When CsK₂OI (P4/mmm) is calculated with r2SCAN+rVV10, the mean electron mass is 0.38 m_e.
When Sr₆Sc₂Al₄O₁₅ (C2) is calculated with r²SCAN, the electrons per atom (filled shells, Sc 3d) is 1.2, the band centre from the valence band top (filled shells, Sc 3d) is -2.32 eV, the electrons per atom (filled shells, Al 3p) is 0.7, the band centre from the valence band top (filled shells, Al 3p) is -2.57 eV, the electrons per atom (filled shells, O 2p) is 5.2 and the band centre from the valence band top (filled shells, O 2p) is -1.60 eV.
We ran r²SCAN on Sr₄Zr₃TiO₁₂ (P-1) and found that its mean Bader basin volume (Sr) is 16.2 Å³, its mean Bader basin volume (Zr) is 9.8 Å³, its mean Bader basin volume (Ti) is 6.9 Å³ and its mean Bader basin volume (O) is 13.9 Å³.
When Cs₂Mo₂O₅(HAsO₄)₂·H₂O (P-1) is calculated with r²SCAN, the volume is 15 Å³/atom.
When Nb2Rh5Ga (Pbam) is calculated with r²SCAN, the interband ε2 (0.5 eV) is 47, the interband ε2 (0.75 eV) is 42, the interband ε2 (1 eV) is 37, the interband ε2 (1.25 eV) is 33, the interband ε2 (1.5 eV) is 33 and the interband ε2 (2 eV) is 39.
We ran r²SCAN on Ta₆NiRh (Pm-3) and found that its wavelength (dip in reflectance) is 560 nm and its reflectance (dip in reflectance) is 64 %.
When Cu₅Zn₂Al₂ (C2/m) is calculated with r²SCAN, the interband ε2 (0.5 eV) is 43, the interband ε2 (0.75 eV) is 38, the interband ε2 (1 eV) is 18, the interband ε2 (1.25 eV) is 13, the interband ε2 (1.5 eV) is 11 and the interband ε2 (2 eV) is 17.
When La₂Cu₃InGa₄ (P-4m2) is calculated with r²SCAN, the nearest neighbours (Cu–Ga) is 2.41 Å, the nearest neighbours (In–Ga) is 2.67 Å and the nearest neighbours (La–Ga) is 3.25 Å.
When NbCrCo (Imma) is calculated with r²SCAN, the energy of formation is 0.0 eV/atom.
We ran r²SCAN on RbGdMo₂O₈ (P-3m1) and found that its calculated band gap is 4.5 eV.
We ran r²SCAN on Zr4In2CO (P-3m1) and found that its field gradient Vzz (O) is -1.12 ×10²¹ V/m², its field gradient's asymmetry (O) is 0.00, its quadrupole coupling size (O) is 0.691 MHz and its highest NQR line (O) is 0.207 MHz.
We ran r²SCAN on Mg₃Ru₅P₄ (Pm) and found that its elastic constant (C44) is 90.9 GPa, its elastic constant (C55) is 80.4 GPa, its elastic constant (C66) is 52.6 GPa, its elastic constant (C15) is -10.5 GPa, its elastic constant (C25) is -0.3 GPa and its elastic constant (C35) is 1.1 GPa.